rhombohedral YBiSe₃ (R3m) was studied in r2SCAN+rVV10 and r2SCAN, where its 11 component of the elastic stiffness tensor in Voigt notation equals 85.4 GPa, its 12 component of the elastic stiffness tensor in Voigt notation equals 24.4 GPa, its 13 component of the elastic stiffness tensor in Voigt notation equals 16.7 GPa, its 33 component of the elastic stiffness tensor in Voigt notation equals 43.4 GPa, its 44 component of the elastic stiffness tensor in Voigt notation equals 14.9 GPa and its 14 component of the elastic stiffness tensor in Voigt notation equals -6.3 GPa.
Within r2SCAN+rVV10 and HSE06, CsCuCl3 (P6122) is found to have a 11 component of the elastic stiffness tensor in Voigt notation of 34.7 GPa, a 12 component of the elastic stiffness tensor in Voigt notation of 12.3 GPa, a 13 component of the elastic stiffness tensor in Voigt notation of 8.0 GPa, a 33 component of the elastic stiffness tensor in Voigt notation of 49.6 GPa and a 44 component of the elastic stiffness tensor in Voigt notation of 7.4 GPa.
rhombohedral Ni₂FeTaO₆ (R3) was studied in r2SCAN+U and HSE06, where its 15 component of the elastic stiffness tensor in Voigt notation equals -0.3 GPa.
Within r2SCAN meta-GGA, orthorhombic MgTa₂O₆ (Pmn2₁) is found to have a 44 component of the elastic stiffness tensor in Voigt notation of 93.5 GPa, a 55 component of the elastic stiffness tensor in Voigt notation of 76.6 GPa and a 66 component of the elastic stiffness tensor in Voigt notation of 70.7 GPa.
Within r2SCAN+rVV10 and r2SCAN, orthorhombic Nb₂PS₁₀ (P2₁2₁2) is found to have a 44 component of the elastic stiffness tensor in Voigt notation of 5.9 GPa, a 55 component of the elastic stiffness tensor in Voigt notation of 12.8 GPa and a 66 component of the elastic stiffness tensor in Voigt notation of 11.7 GPa.
Within r2SCAN meta-GGA, orthorhombic Sr₅(BO₃)₃Cl (C222₁) is found to have a 44 component of the elastic stiffness tensor in Voigt notation of 28.0 GPa, a 55 component of the elastic stiffness tensor in Voigt notation of 17.6 GPa and a 66 component of the elastic stiffness tensor in Voigt notation of 31.2 GPa.
Within r2SCAN+rVV10 and HSE06, hexagonal K₆MnS₄ (P6₃mc) is found to have a 11 component of the elastic stiffness tensor in Voigt notation of 45.9 GPa, a 12 component of the elastic stiffness tensor in Voigt notation of 19.9 GPa, a 13 component of the elastic stiffness tensor in Voigt notation of 18.0 GPa, a 33 component of the elastic stiffness tensor in Voigt notation of 34.1 GPa and a 44 component of the elastic stiffness tensor in Voigt notation of 13.5 GPa.
SnO (P212121) was studied in r2SCAN meta-GGA, where its 44 component of the elastic stiffness tensor in Voigt notation equals 20.9 GPa, its 55 component of the elastic stiffness tensor in Voigt notation equals 8.7 GPa and its 66 component of the elastic stiffness tensor in Voigt notation equals 27.9 GPa.
Within r2SCAN meta-GGA, rhombohedral CsClO₃ (R3m) is found to have a 11 component of the elastic stiffness tensor in Voigt notation of 35.6 GPa, a 12 component of the elastic stiffness tensor in Voigt notation of 12.8 GPa, a 13 component of the elastic stiffness tensor in Voigt notation of 12.1 GPa, a 33 component of the elastic stiffness tensor in Voigt notation of 21.8 GPa, a 44 component of the elastic stiffness tensor in Voigt notation of 9.8 GPa and a 14 component of the elastic stiffness tensor in Voigt notation of -2.1 GPa.
Within r2SCAN+U and HSE06, rhombohedral ZnMnIn₂O₆ (R3) is found to have a 15 component of the elastic stiffness tensor in Voigt notation of -5.2 GPa.
rhombohedral CaY₂SnO₆ (R3) was studied in r2SCAN meta-GGA, where its 15 component of the elastic stiffness tensor in Voigt notation equals 8.8 GPa.
Within r2SCAN+rVV10 and r2SCAN, monoclinic SeS (C2) is found to have a 44 component of the elastic stiffness tensor in Voigt notation of 13.3 GPa, a 55 component of the elastic stiffness tensor in Voigt notation of 4.1 GPa, a 66 component of the elastic stiffness tensor in Voigt notation of 4.2 GPa, a 15 component of the elastic stiffness tensor in Voigt notation of 0.0 GPa, a 25 component of the elastic stiffness tensor in Voigt notation of 0.8 GPa and a 35 component of the elastic stiffness tensor in Voigt notation of -0.7 GPa.
BiInSe3 (R3m) was studied in r2SCAN+rVV10 and r2SCAN, where its 11 component of the elastic stiffness tensor in Voigt notation equals 78.6 GPa, its 12 component of the elastic stiffness tensor in Voigt notation equals 40.3 GPa, its 13 component of the elastic stiffness tensor in Voigt notation equals 18.6 GPa, its 33 component of the elastic stiffness tensor in Voigt notation equals 36.2 GPa, its 44 component of the elastic stiffness tensor in Voigt notation equals 10.4 GPa and its 14 component of the elastic stiffness tensor in Voigt notation equals 1.1 GPa.
Within r2SCAN meta-GGA, epsilon-VO(PO₄) (Cc) is found to have a 46 component of the elastic stiffness tensor in Voigt notation of -8.1 GPa.
cubic Hf₃N₄ was studied in r2SCAN meta-GGA, where its 11 component of the elastic stiffness tensor in Voigt notation equals 405 GPa, its 12 component of the elastic stiffness tensor in Voigt notation equals 125 GPa and its 44 component of the elastic stiffness tensor in Voigt notation equals 106 GPa.
Within r2SCAN+U and HSE06, orthorhombic Cs₂CoSiO₄ (Cmc2₁) is found to have a 44 component of the elastic stiffness tensor in Voigt notation of 6.7 GPa, a 55 component of the elastic stiffness tensor in Voigt notation of 12.2 GPa and a 66 component of the elastic stiffness tensor in Voigt notation of 12.0 GPa.
KLaGeSe4 (P21) was studied in r2SCAN+rVV10 and r2SCAN, where its 44 component of the elastic stiffness tensor in Voigt notation equals 9.9 GPa, its 55 component of the elastic stiffness tensor in Voigt notation equals 13.5 GPa, its 66 component of the elastic stiffness tensor in Voigt notation equals 12.7 GPa, its 15 component of the elastic stiffness tensor in Voigt notation equals -8.3 GPa, its 25 component of the elastic stiffness tensor in Voigt notation equals 0.9 GPa and its 35 component of the elastic stiffness tensor in Voigt notation equals 2.1 GPa.
Within r2SCAN meta-GGA, tetragonal MgCdS₂ (P-4m2) is found to have a 11 component of the elastic stiffness tensor in Voigt notation of 92.0 GPa, a 12 component of the elastic stiffness tensor in Voigt notation of 35.9 GPa, a 13 component of the elastic stiffness tensor in Voigt notation of 53.3 GPa, a 33 component of the elastic stiffness tensor in Voigt notation of 72.1 GPa, a 44 component of the elastic stiffness tensor in Voigt notation of 28.2 GPa and a 66 component of the elastic stiffness tensor in Voigt notation of 10.9 GPa.
Within r2SCAN+rVV10 and r2SCAN, monoclinic MgCdSe₂ (Cm) is found to have a 46 component of the elastic stiffness tensor in Voigt notation of 5.6 GPa.
Within r2SCAN+U and HSE06, trigonal MnGeTeO₆ (P312) is found to have a 11 component of the elastic stiffness tensor in Voigt notation of 318 GPa, a 12 component of the elastic stiffness tensor in Voigt notation of 144 GPa, a 13 component of the elastic stiffness tensor in Voigt notation of 69.3 GPa, a 33 component of the elastic stiffness tensor in Voigt notation of 161 GPa, a 44 component of the elastic stiffness tensor in Voigt notation of 46.2 GPa and a 15 component of the elastic stiffness tensor in Voigt notation of -1.7 GPa.
Within r2SCAN meta-GGA, rhombohedral CaBi₂HfO₆ (R3) is found to have a 15 component of the elastic stiffness tensor in Voigt notation of -13.2 GPa.
monoclinic AsSe₂ (C2) was studied in r2SCAN+rVV10 and r2SCAN, where its 11 component of the elastic stiffness tensor in Voigt notation equals 85.1 GPa, its 12 component of the elastic stiffness tensor in Voigt notation equals 20.1 GPa, its 13 component of the elastic stiffness tensor in Voigt notation equals 16.7 GPa, its 22 component of the elastic stiffness tensor in Voigt notation equals 26.9 GPa, its 23 component of the elastic stiffness tensor in Voigt notation equals 5.2 GPa and its 33 component of the elastic stiffness tensor in Voigt notation equals 22.2 GPa.
trigonal Mg₅TeSe₄ (P3m1) was studied in r2SCAN+rVV10 and r2SCAN, where its 11 component of the elastic stiffness tensor in Voigt notation equals 70.7 GPa, its 12 component of the elastic stiffness tensor in Voigt notation equals 39.6 GPa, its 13 component of the elastic stiffness tensor in Voigt notation equals 33.8 GPa, its 33 component of the elastic stiffness tensor in Voigt notation equals 72.8 GPa, its 44 component of the elastic stiffness tensor in Voigt notation equals 13.9 GPa and its 14 component of the elastic stiffness tensor in Voigt notation equals -0.6 GPa.
Within r2SCAN meta-GGA, low-temperature argyrodite Li₆AsS₅I is found to have a 11 component of the elastic stiffness tensor in Voigt notation of 47.7 GPa, a 12 component of the elastic stiffness tensor in Voigt notation of 17.0 GPa, a 13 component of the elastic stiffness tensor in Voigt notation of 17.5 GPa, a 22 component of the elastic stiffness tensor in Voigt notation of 50.2 GPa, a 23 component of the elastic stiffness tensor in Voigt notation of 15.4 GPa and a 33 component of the elastic stiffness tensor in Voigt notation of 50.5 GPa.
Within r2SCAN+rVV10 and r2SCAN, CuGaGeTe4 (I-4) is found to have a 16 component of the elastic stiffness tensor in Voigt notation of 0.1 GPa.
cubic Cd₄TeSe₃ (P-43m) was studied in r2SCAN+rVV10 and r2SCAN, where its 11 component of the elastic stiffness tensor in Voigt notation equals 61.5 GPa, its 12 component of the elastic stiffness tensor in Voigt notation equals 45.7 GPa and its 44 component of the elastic stiffness tensor in Voigt notation equals 20.6 GPa.
rhombohedral In₂CrVO₆ (R3) was studied in r2SCAN+U and HSE06, where its 15 component of the elastic stiffness tensor in Voigt notation equals -13.0 GPa.
monoclinic Ga₃AsTe₂Se (Cm) was studied in r2SCAN+rVV10 and r2SCAN, where its 44 component of the elastic stiffness tensor in Voigt notation equals 30.1 GPa, its 55 component of the elastic stiffness tensor in Voigt notation equals 27.6 GPa, its 66 component of the elastic stiffness tensor in Voigt notation equals 18.3 GPa, its 15 component of the elastic stiffness tensor in Voigt notation equals -7.6 GPa, its 25 component of the elastic stiffness tensor in Voigt notation equals 5.5 GPa and its 35 component of the elastic stiffness tensor in Voigt notation equals -11.8 GPa.
Al2TeSe2 (I41md) was studied in r2SCAN+rVV10 and r2SCAN, where its 11 component of the elastic stiffness tensor in Voigt notation equals 65.3 GPa, its 12 component of the elastic stiffness tensor in Voigt notation equals 12.2 GPa, its 13 component of the elastic stiffness tensor in Voigt notation equals 13.7 GPa, its 33 component of the elastic stiffness tensor in Voigt notation equals 47.8 GPa, its 44 component of the elastic stiffness tensor in Voigt notation equals 21.9 GPa and its 66 component of the elastic stiffness tensor in Voigt notation equals 13.4 GPa.
orthorhombic IrSbS (Pca2₁) was studied in r2SCAN meta-GGA, where its 11 component of the elastic stiffness tensor in Voigt notation equals 317 GPa, its 12 component of the elastic stiffness tensor in Voigt notation equals 70.5 GPa, its 13 component of the elastic stiffness tensor in Voigt notation equals 70.0 GPa, its 22 component of the elastic stiffness tensor in Voigt notation equals 329 GPa, its 23 component of the elastic stiffness tensor in Voigt notation equals 70.4 GPa and its 33 component of the elastic stiffness tensor in Voigt notation equals 313 GPa.
CrHPO3·2H2O (P212121) was studied in r2SCAN+U and HSE06, where its 11 component of the elastic stiffness tensor in Voigt notation equals 66.5 GPa, its 12 component of the elastic stiffness tensor in Voigt notation equals 46.7 GPa, its 13 component of the elastic stiffness tensor in Voigt notation equals 41.2 GPa, its 22 component of the elastic stiffness tensor in Voigt notation equals 78.5 GPa, its 23 component of the elastic stiffness tensor in Voigt notation equals 35.6 GPa and its 33 component of the elastic stiffness tensor in Voigt notation equals 53.0 GPa.
Within r2SCAN meta-GGA, Pb3TiO5 (P21) is found to have a 46 component of the elastic stiffness tensor in Voigt notation of 0.9 GPa.